{"compound": "ZnHg2CdTeS3", "space_group": "Amm2", "method": "MACE-MPA-0 (machine-learned potential)", "transverse sound velocity vt of the polycrystalline aggregate [km/s]": 1.564, "Debye temperature from elastic wave velocities [K]": 173.5}
{"compound": "Ni2Nb2GeSi", "space_group": "P4mm", "method": "PBEsol", "volume per atom [Å³/atom]": 13.7}